{"formula": "2×1-reconstructed Ge(100) with each dimer atom terminated by one H", "case": "reaction Ge-H* + InMe3 → Ge-InMe2* + CH4 (ligand exchange on a hydrogen-ended surface), 1.28 nm² cell", "xc": "ωB97M-V//r²SCAN+rVV10 with a CCSD(T) cluster correction", "remark": "not checked against measurements", "adsorption energy before reaction (negative if bound) [eV]": -0.62, "reaction energy ΔE, separated reactants → separated products [eV]": -1.47, "reaction energy from separated reactants to adsorbed products, before desorption [eV]": -1.63, "product desorption energy [eV]": 0.16}
{"formula": "SiClI/MoSi2(10-11) (hexagonal phase, Si termination)", "xc": "optB88-vdW//rev-vdW-DF2", "remark": "the same calculation in rev-vdW-DF2 missed its lab check; the surface itself rearranges", "E_f (vs. HCl(g), SiH4(g), HI(g), H2(g)) [eV]": -2.73}